{"formula": "MgZnO2 in space group Pmc2₁ doped to 1.3×10²¹ cm⁻³ with Sb on the Zn sublattice (6.25% of sites)", "case": "chemically ordered alloy, supercell of neutral dopants, lattice constants from undoped r2SCAN, m dopant site, SOC not included", "xc": "HSE06 on r2SCAN geometries", "remark": "not checked against measurements; another form is close in energy, and other methods may prefer it", "scattering potential of the dopant for conduction electrons (product of cell volume and r.m.s. matrix element, wave vector change 0.74 Å⁻¹, 1.26 eV from the band edge) [eV Å³]": 260}
{"formula": "InSb (F-43m) with Bi on 3.12% of the Sb sites (4.5×10²⁰ cm⁻³)", "case": "periodic array of neutral dopants, at the undoped r2SCAN+rVV10 lattice, no spin-orbit coupling", "xc": "LAK on r2SCAN geometries", "remark": "not checked against measurements", "scattering potential of the dopant for conduction electrons (product of cell volume and r.m.s. matrix element, wave vector change 0.83 Å⁻¹, 0.74 eV from the band edge) [eV Å³]": 26}
{"formula": "InAs (F-43m) with F on 3.12% of the As sites (5.6×10²⁰ cm⁻³)", "case": "periodic array of neutral dopants, at the undoped r2SCAN+rVV10 lattice, site symmetry mm2, no spin-orbit coupling", "xc": "TASK on r2SCAN geometries", "remark": "not checked against measurements", "scattering potential of the dopant for conduction electrons (product of cell volume and r.m.s. matrix element, wave vector change 0.90 Å⁻¹, 1.27 eV from the band edge) [eV Å³]": 130}
{"formula": "AlSb (space group F-43m) doped with 2.7×10²⁰ cm⁻³ O occupying 1.56% of the Sb sublattice", "case": "neutral dopant array, unrelaxed cell (undoped r2SCAN+rVV10 lattice), site symmetry 3m, SOC off", "xc": "r2SCAN", "remark": "not checked against measurements", "scattering potential of the dopant for conduction electrons (product of cell volume and r.m.s. matrix element, wave vector change 1.02 Å⁻¹, 0.02 eV from the band edge) [eV Å³]": 100}